Computed values

InGa2B2P5 (space group R3m), (11-20) surface, 3.6 Å film by DFT-LDA (remark: doubtful: it includes the strain energy of another functional's geometry) => γ_surf 0.53 J m⁻²
monoclinic In3GaAl2N6 (space group C2), (100) surface plane, 9.9 Å film by r2SCAN+D3(BJ) => γ_surf 2.13 J m⁻²
trigonal Mg2NiO3 (space group P-3m1), (11-20) surface plane, 4.5 Å film by hybrid DFT (HSE06) (remark: doubtful: the run may have ended in a false, metastable or unconverged electronic or spin state) => γ_surf 2.55 J m⁻²
tetragonal HfTiPdCu (space group P4mm), (110) surface plane, 9.1 Å film by DFT-LDA (remark: doubtful: it includes the strain energy of another functional's geometry) => γ_surf 1.97 J m⁻²